DFT results

r²SCAN predicts that Ca3 Ga4 Ir2 (C2/m) has a N(E<sub>F</sub>) with SOC of 0.41 per eV per atom. r²SCAN gives Fe1 Pt9 Sc2 (P4/mmm) a N(E<sub>F</sub>) with SOC of 0.64 per eV per atom and a SOC-corrected cohesive energy of 5.73 eV/atom. r²SCAN gives Mo2 Pt1 Ta3 (P4/mmm) a N(E<sub>F</sub>) with SOC of 0.59 per eV per atom. r2SCAN+rVV10 gives Sc1 Se4 Sn1 Tl2 (P2/m) a N(E<sub>F</sub>) with SOC of 0.33 per eV per atom. r²SCAN gives Ir2 O6 Sc1 (P-31m) a N(E<sub>F</sub>) with SOC of 0.52 per eV per atom and a SOC-corrected cohesive energy of 5.39 eV/atom. r²SCAN gives LaRhIrSnP (P4/nmm) a N(E<sub>F</sub>) with SOC of 0.36 per eV per atom. r²SCAN predicts that Mg1 N6 Sc2 Ta3 (C2/m) has a N(E<sub>F</sub>) with SOC of 0.26 per eV per atom and a SOC-corrected cohesive energy of 6.67 eV/atom. r²SCAN gives Hf1 Sc9 Zr2 (P4/mmm) a N(E<sub>F</sub>) with SOC of 1.19 per eV per atom and a SOC-corrected cohesive energy of 4.35 eV/atom. r²SCAN gives In3 Ir2 Y2 (C2/m) a N(E<sub>F</sub>) with SOC of 0.46 per eV per atom. r²SCAN gives Au1 Pd2 Sc1 (Pmmn) a N(E<sub>F</sub>) with SOC of 0.39 per eV per atom. r²SCAN gives Li3 Mn2 Np1 S6 (C2/m) a N(E<sub>F</sub>) with SOC of 0.47 per eV per atom. r²SCAN gives As1 Cu5 Pt6 (Immm) a N(E<sub>F</sub>) with SOC of 0.39 per eV per atom. r2SCAN+rVV10 gives Bi4 In1 Sr1 (Cmcm) a N(E<sub>F</sub>) with SOC of 0.59 per eV per atom. r²SCAN gives Hf1 Ta1 W4 (F-43m) a N(E<sub>F</sub>) with SOC of 0.46 per eV per atom and a SOC-corrected cohesive energy of 7.39 eV/atom. r2SCAN+rVV10 gives Ca1 La2 Te2 (P4/mbm) a N(E<sub>F</sub>) with SOC of 0.84 per eV per atom. r²SCAN gives Au4 In1 Sc2 Zn1 (R-3m) a N(E<sub>F</sub>) with SOC of 0.42 per eV per atom.